Computed values

| formula | symmetry | system | method | remark | result |
|---|---|---|---|---|---|
| SbSeCl | P21/m | sheet, 1 layer | HSE06+D3(BJ) | - | CBM effective mass 0.28 m_0 |
| Ca6Au5Cu | Cmmm | neutral Va_Au (site 3 of 3), 36-atom supercell | WC | - | density of states N(E) averaged over approximately E_F ± 0.4 eV 0.637 states/eV per atom |
| Sr2Pt4PdGa3 | P-4m2 | - | optB88-vdW | - | density of states N(E) averaged over approximately E_F ± 0.4 eV 0.445 states/eV per atom |
| CaAu2Al | Pnma | (100) surface, film 7.5 angstroms in thickness | vdW-DF2 | - | computed VBM–CBM gap 0.00 eV |
| Ba3MgAg2 | P4/mmm | (110) surface, film 5.7 angstroms in thickness | HSE06 | doubtful: it includes the strain energy of another functional's geometry | surface formation energy 0.34 J m-2 |
| InAl2N3 | Cc | (010) surface, 9.7 Å film | HSE06 | - | computed minimum vertical band gap 2.774 eV |
| KZrTe2 | - | slab model of the (11-20) surface, ~8 Å thick, indexed on the ordered crystal's axes, outermost K replaced by Na | HSEsol | - | density of states N(E) averaged over approximately E_F ± 0.2 eV 0.419 states/eV per atom |
| Sc2In2GaN5 | R-3m | neutral Va_In, pure-element reservoirs, 30-atom supercell | PBEsol | doubtful | defect formation enthalpy ΔH_f 4.63 eV |
| TaNi | P4/nmm | - | MACE-MPA-0 (machine-learned potential) | - | elastic stiffness c44 87.08 GPa; Poisson's ratio from the Hill-averaged bulk and shear moduli 0.322; isotropic aggregate V_P 4.288 km s⁻¹; transverse wave speed c_T in a polycrystalline solid 2.198 km s⁻¹; Debye temperature from elastic constants 300.5 K |
| TiPt7 | I4/mmm | (100) surface, film 5.8 angstroms in thickness | LDA | doubtful: it includes the strain energy of another functional's geometry | surface formation energy 2.80 J m-2 |
| CsPbBiCl6 | P312 | (11-20) surface, film 14.6 angstroms in thickness | optPBE-vdW | - | ionization potential 7.09 eV |
| Ag4Sn2Se5 | R-3m | (10-11) surface, 3.6 Å film | r2SCAN | - | workfunction 5.55 eV |
| Y2Ir3Rh | R-3m | Ru_Rh, substituted fraction x = 1/4 | HSE06 | doubtful: it includes the strain energy of another functional's geometry | substitution energy E_sub 0.79 eV |
| MgI2 | P3m1 | S_I (site 3 of 6), substituted fraction x = 1/24 | SCAN+rVV10 | doubtful: it includes the strain energy of another functional's geometry | substitution energy E_sub 1.65 eV |
| CsAlSe2 | C2/c | (001) surface, film 16.6 angstroms in thickness | HSE06 | - | ionization potential 5.72 eV |
| Ta3Nb9Cr4 | Pm-3m | - | PET-OMat-S (machine-learned potential) | - | heat of formation 0.13 eV/atom |
| Ca4Ag2BiSbS8 | C2/m | - | HSE06 | doubtful: the cell and its end members may not have kept one structure | mixing enthalpy with respect to P2/m Ca2AgBiS4 and P2/m Ca2AgSbS4 0.672 meV atom⁻¹ |
| ZrSiO4 | I4_1/amd | W_Si, substituted fraction x = 1/6 | LC-ωPBE | - | computed HOMO-LUMO gap 7.885 eV; total spin moment per cell 2 Bohr magnetons; maximum atom-resolved spin moment 1.443 Bohr magnetons |
| V2Al3 | P4/m | (110) surface, film 8.5 angstroms in thickness | HISS | - | workfunction 3.97 eV |
| HfNb2TiO8 | Imm2 | (010) surface, 10.1 Å film | r2SCAN | doubtful: a label or description may not fit the structure that was computed | workfunction 4.23 eV |
| BaSr2CaSb2O | I4mm | - | HSE06 | - | crystal density 4.646 g/cc; average nearest-neighbor distance 2.821 Å; a 4.968 Å; unit cell dimension c 17.73 Å; mean Sr NN distance 2.515 Å; mean Ca NN distance 2.303 Å |
| ZnHfN2 | P3m1 | (11-20) surface, film 8.1 angstroms in thickness | r²SCAN+rVV10 | - | ionization potential 4.57 eV |
| SrCa2Zn9 | R-3m | - | PET-OMat-S (machine-learned potential) | - | incompressibility 49 GPa |
| Cu2HfS3 | P2_1/m | (010) surface, film 9.1 angstroms in thickness | HISS | - | ionization potential 6.03 eV |
| η-Ti4Ni2O | - | N_O, substituted fraction x = 1/4 | HSE06 | - | density of states N(E) averaged over approximately E_F ± 0.4 eV 0.393 states/eV per atom; spin polarization P close to the Fermi level 26.90 %; total spin moment per cell 12.57 Bohr magnetons; maximum atom-resolved spin moment 0.576 Bohr magnetons |
| LaAg2Zn2 | I4/mmm | - | PBEsol | - | incompressibility 79 GPa |
| Ga8P3As3Sb2 | Amm2 | - | PBEsol | - | computed largest gap near E_F 0.250 eV; computed HOMO-LUMO gap 0.250 eV |
| Al3P2As | P-4m2 | neutral Va_Al (site 2 of 4), pure-element reservoirs, 48-atom supercell | r2SCAN | doubtful: the cell, or its vacuum, may be too small for this result | defect formation enthalpy ΔH_f 4.65 eV |
| NbSn2S6 | R-3 | sheet, 2 layers | rVV10 | - | cleavage energy E_cl 0.25 J m-2 |
| Zr5In3 | Cmmm | Mg_In (next to 4 In and 8 Zr), doped with 16.7% magnesium | LDA | - | density of states N(E) averaged over approximately E_F ± 0.4 eV 0.962 states/eV per atom |
| Sc4RhPd2In | R-3m | Au_Pd, substituted fraction x = 1/8 | r²SCAN+SOC | - | density of states N(E) averaged over approximately E_F ± 0.4 eV 0.590 states/eV per atom |
| Fe2Co3Pt3Ni4 | P-1 | - | r2SCAN | - | mean Co–neighbor distance (12 nearest neighbors) 2.586 Å |